* tetragonal Lu5Pt2Sb in I4/mcm: r²SCAN density 12.12 g/cm³, energy above competing phases 11 meV/atom, cohesive energy 5.53 eV/atom, states at Fermi level 0.46 per eV per atom
* rhombohedral CCl2Sc2 in R-3m: r²SCAN+rVV10 density 3.19 g/cm³, energy above competing phases -59 meV/atom, cohesive energy 5.63 eV/atom
* tetragonal Al6SrY in P4/nmm, H in an interstitial position (H_i): r²SCAN binding energy of one added H atom 0.46 eV, volume that one added H atom takes up -1.9 Å³, change of the cell's net moment with one H atom added 0.00 μB
* orthorhombic Cu4Si4Tm3 in Immm: r²SCAN volume 17 Å³/atom
* trigonal Ba2Ni3 in P-3m1: GGA-PBEsol volume 27 Å³/atom
* cubic Pt7Si3 (110) in Im-3m: r²SCAN work function 5.2 eV
* hexagonal IOs2Y2 in P-6m2: r²SCAN net moment 0.0 μB/atom
* cubic Be3LaN3 in Pm-3n: r²SCAN density 5.47 g/cm³, energy above competing phases 121 meV/atom, cohesive energy 5.43 eV/atom
* perovskite F3KZn in Pm-3m: r²SCAN density 4.05 g/cm³, energy above competing phases -23 meV/atom, cohesive energy 3.83 eV/atom; vs experimental value: density = 4.02 g/cm³ (perovskite)
* hexagonal BN in P63/mmc: r²SCAN+rVV10 energy of formation -1.4 eV/atom; vs experimental value: formation enthalpy = -60.7 kcal/mol (hexagonal, 298 K, combustion calorimetry)
* trigonal F6Li2Zr in P-31m: an optimally tuned hybrid with spin-orbit coupling computed band gap 12.2 eV
* hexagonal H2Ir2Th (10-10) in P6/mmm: r²SCAN+rVV10 work function 4.3 eV
* trigonal BaNa4O4Sr in P-3m1, ion: Na, by: vacancy: the learned potential PET-MAD (on structures that it relaxed and DFT didn't) migration barrier for Na by vacancies, by a learned potential 0.20 eV, migration barrier for Na by vacancies in all three directions, by a learned potential 3.67 eV
* GaN: the GaN(10−10) surface with 2 O and 1 H added, and 1 N removed, structure 67cbb0: our DFT code (PBEsol) energy from the start 0.37 eV
* cubic FeOsSiTi (331) in F-43m, NM calculation: r²SCAN (remark: may be polar) surface energy 3.1 J/m2
* cubic AuCu4U in F-43m: r²SCAN largest atomic moment 2.25 μB, magnetisation 0.00 T, size of the spin polarisation at Fermi level 0.0 %, lead of parallel spins over the best other order -52 meV per magnetic atom
* trigonal Ni9S10 in P-3m1: GGA-PBE net moment 0.0 μB/atom
* Y2CuO2Br3 in P21/m, (001) surface: r²SCAN+rVV10 surface energy 0.2 J/m2
* carbon-doped GaP (dopant concentration 8×10¹⁶/cm³, strain +0.5%): VASP (PBEsol) binding energy 44.8 meV, rms radius 2.52 nm, freeze-out temperature 158 K
* orthorhombic HfSi3 in Cmcm: r²SCAN computed band gap 0.0 eV
* cubic Cl3Mg3P in Pm-3m: r²SCAN+rVV10 static permittivity that screens a point charge 13.3
* Sr3H2(BH4)2F2 in P-1: r²SCANh volume 11 Å³/atom
* tetragonal CoKO2 in P4/nmm: r²SCAN+rVV10 computed band gap 1.4 eV
* double perovskite MgO6Pb2Te in Fm-3m: r²SCAN+rVV10 computed band gap 3.4 eV